Simulation summary

1. Ga3HfSe3S2 (P3m1): HSE06 calculated band gap 1.14 eV
2. PdBa (Cmcm): PBEsol density 7.00 g/cm³, states at Fermi level 0.19 per eV per atom